Q: What does TASK give for V_O near the interfaces of a Hf0.5Zr0.5O2/SiO2 bilayer on Si(001) (1.0 Å deep in a-SiO2 on the lower Si(001) face, interface 4, 2 Si neighbours) (remark: one site in one model; one charge is only metastable; not converged with the cell's size; the same calculation in HSE06 missed its lab check)?
A: The (+2/0) charge transition level above the Si VBM is -0.64 eV.

Q: What does DD-PBE0 give for oxygen interstitial defect in a-In-Ga-O, In/Ga = 1/1 (site hosting a peroxo group at defect charge 0, one O having Ga and In neighbors at 2.00 and 2.16 Å respectively, its partner three In at 2.22, 2.34 and 2.53 Å) (remark: a learned potential made the glass; not checked against measurements, and a related check on crystals missed; one site in one model; includes a lasting rearrangement of the glass)?
A: The trap depth Ec − Et (2−/0) is 1.64 eV and the trap level Et − Ev (2−/0) is 2.07 eV.